Calculated properties

formula, case, theory, remark, result
4H-SiC, "N–O defect pair (N_i–O_i), 4H polytype, charge +2, spin 1/2, about Cs symmetry, nucleus: Si with 4 C at 1.85 to 1.90 Å, 2.77 Å from the atom with the most spin, mean of 2 alike", DD-PBE0 on HSE06 geometries, -, Voronoi spin population of the atom 0.036 electrons
InP (space group F-43m) doped with 6.1×10²⁰ cm⁻³ Ge occupying 3.12% of the P sublattice, "neutral dopant repeated periodically, cell clamped at the dopant-free r2SCAN+rVV10 lattice, SO coupling ignored", r2SCAN, not checked against measurements, ε_v − ε_F for the undoped host with a jellium background at matched hole concentration 0.175 eV